formula, space group, system, method, remark, result
Cs3B6H12Se4Br, P63mc, "Br on Se's site, site 2b at 1/3 2/3 0.28", hybrid DFT (HSE06), -, transition level ε(+/−) measured from the VBM 2.18 eV; transition level ε(+/−) measured down from the CBM 3.44 eV
ZnSe₀.₂₅₅S₀.₇₄₅, "F4̄3m, No. 216", chemically disordered alloy, hybrid DFT (HSE06), -, calculated Eg^SOC 2.99 eV; calculated Eg bowing factor 0.44 eV; optical bowing coefficient including spin–orbit interaction 0.51 eV
ZrGeO₄(101) surface, "I4₁/amd, No. 141", "outermost layer Zr, subsurface 2 O", DFT (r2SCAN), -, surface energy γ 1.49 J/m²
α-Nb₂C, "Pnma, No. 62", copper dissolved at low concentration, DFT (r2SCAN), it replaces Nb; with a chemical potential of -0.29 eV for the replaced atom, impurity solution energy relative to its pure element 2.60 eV
wadsleyite (Mg₂SiO₄), -, "point defect Li_Mg, Wyck. 4a, frac. coords. 0 0 0", r2SCAN with HSE06 band edges, further charges may be stable, "PL FWHM (300 K, electron capture, initial charge 0) 0.81 eV"
InRhO₃ perovskite(001) surface, -, "outermost layer 2 O, subsurface O", DFT (r2SCAN), -, surface energy γ 1.65 J/m²
ordered Mg₀.₂₅Hg₀.₇₅Se, "P4̄3m, No. 215", "point defect Ni_Mg, at the chemical potential limit most favorable to the defect", r2SCAN+rVV10 with HSE06 band edges, -, defect formation energy of the +3 charge state for EF at the valence band edge 0.96 eV; defect formation energy of the +2 charge state for EF at the valence band edge 0.49 eV; defect formation energy of the +1 charge state for EF at the valence band edge 0.28 eV; defect formation energy of the 0 charge state for EF at the valence band edge 0.50 eV; defect formation energy of the -1 charge state for EF at the valence band edge 1.70 eV
Sc₆Se₂S₃(001) surface, "C2/m, No. 12", "outermost layer 2 Se, subsurface 3 Sc", DFT (r2SCAN), -, workfunction 5.06 eV
Mg3ZnO4, P-43m, -, DFT (r2SCAN), -, Mg–O nearest-neighbor distance 1.97 Å; Zn–O nearest-neighbor distance 1.99 Å
Y₂WO₆, "P2₁2₁2₁, No. 19", point defect Nb_W, hybrid DFT (HSE06), -, transition level ε(0/−) measured from the VBM 1.18 eV; transition level ε(0/−) measured down from the CBM 3.80 eV
bixbyite In₂O₃, -, nearest-neighbor Ga_In–Oᵢ pair, hybrid DFT (HSE06), -, transition level ε(2+/+) measured from the VBM 0.72 eV; transition level ε(2+/+) measured down from the CBM 1.88 eV; transition level ε(+/0) measured from the VBM 1.12 eV; transition level ε(+/0) measured down from the CBM 1.48 eV
Hg₂BeTe₃(010) surface, "Cmc2₁, No. 36", "outermost layer Te, subsurface Be", r2SCAN+rVV10, -, surface energy γ 0.30 J/m²
Ba₄In₂O₇(021) surface, "Cmcm, No. 63", "outermost layer a half-occupied layer of In, subsurface Ba, from the bulk band edges", hybrid DFT (HSE06), -, valence band maximum below the vacuum level 3.66 eV
RhSnS, "P2₁/c, No. 14", "point defect Cl_S, at the chemical potential limit most favorable to the defect", r2SCAN with HSE06 band edges, further charges may be stable, defect formation energy of the +1 charge state for EF at the valence band edge 0.97 eV; defect formation energy of the 0 charge state for EF at the valence band edge 1.19 eV
Sr3AsO, Cmcm, -, r2SCAN+rVV10, -, energy per unit area required to peel a layer from the bulk 68.6 meV/Å^2; E_exf per atom 164 meV per atom; monolayer density of states at the Fermi level 0.72 per eV per atom; monolayer work function 3.55 eV; overall nucleus-to-nucleus thickness of the 2D sheet 8.15 Å
Cu₂ScO₄(110) surface, "I4₁/a, No. 88", "outermost layer O, subsurface Sc, from the bulk band edges", DFT (r2SCAN), -, valence band maximum below the vacuum level 6.03 eV